MACE-MPA-0 (machine-learned potential) predicts that Sr$_2$PtZn [R3m] has a bulk modulus K of 23 GPa.